DFT results

SiO2 on Si0.5Ge0.5(001) strained to Si, Si dangling bond (backed by two Si and one Ge, a centre of the Pb family) near the interface, 0.9 Å into the Si0.5Ge0.5 from interface 1, total charge 0, reaction: Si-H + H2O → Si-OH + H2; HSE06 + transition-state theory with a kT/h prefactor (remark: one path at one site in one model; the reactants have a lower arrangement; not checked against measurements); log10(k_forward [s⁻¹]), ZPE included, at 125 °C: -2.9; log10(k_forward [s⁻¹]), ZPE included, at 400 °C: 3.8